## HfB2 (0001) (P6/mmm)/TiSi2 (010) (Fddd) interface, lattice match 2
r2SCAN+rVV10 results
ideal work of separation (W_sep): 4.01 J/m^2
minimum interfacial distance: 2.61 Å
ΔΦ (HfB2 relative to TiSi2): 0.460 eV

## Ag(001) on Ta2C(0001) (anti-CdI2 structure)
r2SCAN+rVV10 results
separation work: 3.23 J/m^2
W_ad (capped at 2γ_metal): 2.59 J/m^2
wetting angle: 0 degrees
interfacial spacing d: 2.32 Å

## HfSe3 (001) (P2_1/m)/RbNdO2 (10-14) (R-3m) interface
r2SCAN+rVV10 results
ideal work of separation (W_sep): 0.400 J/m^2
minimum interfacial distance: 3.41 Å
interfacial dipole: 1.25 eV

## TiSe2 (0001) (P-3m1)/AlN (10-10) (P6_3mc) interface, lattice match 3
r2SCAN+rVV10 results
remark: this method failed a lab check: work of separation
ideal work of separation (W_sep): 0.619 J/m^2

## TiN (001) bonded to Al-terminated Ti3AlC2 (0001)
r2SCAN+rVV10 results
separation work: 1.52 J/m^2
W_ad (capped at 2γ_metal): 1.52 J/m^2
wetting angle: 98.3 degrees
interfacial spacing d: 2.17 Å

## ZrCl2 (0001) (R3m)/CuInSe2 (101) (I-42d) interface
r2SCAN+rVV10 results
ideal work of separation (W_sep): 0.189 J/m^2
minimum interfacial distance: 3.38 Å
interfacial dipole: -0.185 eV

## AlGa3N4 (010) (Cm) [wurtzite (11-20)]/CdCN2 (01-12) (R-3m) interface
r2SCAN+rVV10 results
ideal work of separation (W_sep): 1.02 J/m^2
minimum interfacial distance: 1.92 Å
interfacial dipole: 1.45 eV

## W2C (111) (Pbcn)/W (110) (Im-3m) interface
r2SCAN+rVV10 results
ideal work of separation (W_sep): 5.21 J/m^2
minimum interfacial distance: 2.21 Å
ΔΦ (W2C relative to W): -0.587 eV

## Fe3Si (110) (Fm-3m)/LaCu2 (10-10) (P6/mmm) interface
r2SCAN+rVV10 results
ideal work of separation (W_sep): 3.02 J/m^2
minimum interfacial distance: 2.28 Å
ΔΦ (Fe3Si relative to LaCu2): 0.742 eV

## CuScO2 (11-20) (P6_3/mmc)/ZnSe (100) (F-43m) interface
r2SCAN+rVV10 results
ideal work of separation (W_sep): 0.975 J/m^2
minimum interfacial distance: 1.98 Å
interfacial dipole: -1.29 eV

## ZrSiSe (001) (P4/nmm)/GeTe (11-20) (R3m) interface
r2SCAN+rVV10 results
remark: this method failed a lab check: work of separation
ideal work of separation (W_sep): 0.330 J/m^2

## YSe (100) (Fm-3m)/InAs (100) (F-43m) interface
r2SCAN+rVV10 results
remark: this method failed a lab check: work of separation
ideal work of separation (W_sep): 0.962 J/m^2